First-principles data

| Formula | Space group | Case | Method | Remark | Result |
|---|---|---|---|---|---|
| BF₂ | Fm3̄m, cubic | - | DFT-r2SCAN | - | electronic DOS in a window of about ±0.2 eV centered on the Fermi energy 0.678 states/eV per atom; mean Fermi velocity ⟨vF⟩ 2.184 10⁵ m/s |
| NdPd₂Sn₂ | I4/mmm, tetragonal | ε_[100] = -3%, uniaxial | HLE17 | doubtful | electronic DOS in a window of about ±0.2 eV centered on the Fermi energy 0.731 states/eV per atom; spin polarisation in the vicinity of the Fermi level 11.43 % |
| CrMn₂Ni | Fm3̄m, cubic | - | revTPSS | doubtful | electronic DOS in a window of about ±0.2 eV centered on the Fermi energy 1.164 states/eV per atom; mean Fermi velocity ⟨vF⟩ 2.150 10⁵ m/s; spin polarisation in the vicinity of the Fermi level -29.09 %; maximum local spin moment 2.809 μ_B |
| Hf₄MoC₂N₃ | I4mm, tetragonal | - | AM05 | - | electronic DOS in a window of about ±0.2 eV centered on the Fermi energy 0.368 states/eV per atom |
| Co₃Si | Fm3̄m, cubic | keeping the Ru₃Si lattice | TASK | - | electronic DOS in a window of about ±0.2 eV centered on the Fermi energy 0.927 states/eV per atom; mean Fermi velocity ⟨vF⟩ 2.779 10⁵ m/s; spin polarisation in the vicinity of the Fermi level -73.18 %; maximum local spin moment 2.154 μ_B |
| PtAgBr6 | C2/m | - | rev-vdW-DF2 | - | electronic DOS in a window of about ±0.2 eV centered on the Fermi energy 0.428 states/eV per atom |
| AgCuZnGeTe4 | I-4 | +1% biaxial strain in the (001) plane | DFT-r2SCAN | - | electronic DOS in a window of about ±0.2 eV centered on the Fermi energy 0.071 states/eV per atom; strain-induced change in total energy 0.968 meV per atom; mean biaxial stress (tension positive) 0.537 GPa |
| CdAuSb | P63mc | - | DFT (LDA) | - | electronic DOS in a window of about ±0.2 eV centered on the Fermi energy 0.369 states/eV per atom |
| IrB | Cmcm, orthorhombic | (010) in-plane biaxial strain of -1.5% | M11-L | - | electronic DOS in a window of about ±0.2 eV centered on the Fermi energy 0.130 states/eV per atom |
| Co2AlSi2 | P-3m1 | - | DFT (LDA) | - | electronic DOS in a window of about ±0.2 eV centered on the Fermi energy 0.282 states/eV per atom; polycrystalline shear modulus in the Voigt-Reuss-Hill approximation 111.7 GPa; E_Hill 282.6 GPa; C11 347.8 GPa; C12 103.8 GPa; C13 117.6 GPa |
| IrCoCu₂Al₆ | P3m1, trigonal | - | DFT (LDA) | - | electronic DOS in a window of about ±0.2 eV centered on the Fermi energy 0.240 states/eV per atom |
| AuGe₄ | Ccce, orthorhombic | (010) in-plane biaxial strain of +1.2% | DFT-r2SCAN | - | electronic DOS in a window of about ±0.2 eV centered on the Fermi energy 0.375 states/eV per atom |
| TiNi₄In₃ | I4/mmm, tetragonal | - | r2SCAN-L | - | electronic DOS in a window of about ±0.2 eV centered on the Fermi energy 0.433 states/eV per atom |
| WIrO₄ | Cmmm, orthorhombic | - | DFT-r2SCAN | - | electronic DOS in a window of about ±0.2 eV centered on the Fermi energy 0.234 states/eV per atom |
| CdI2-type HfTe₂ | - | [11̄00]–[112̄0] shear strain: +2.25% | rev-vdW-DF2 | - | electronic DOS in a window of about ±0.2 eV centered on the Fermi energy 0.291 states/eV per atom; mean Fermi velocity ⟨vF⟩ 4.615 10⁵ m/s; strain-induced change in total energy 1.397 meV per atom; τ 0.687 GPa |
| LaIBr | P21/m | - | vdW-DF-C09 | - | electronic DOS in a window of about ±0.2 eV centered on the Fermi energy 0.651 states/eV per atom |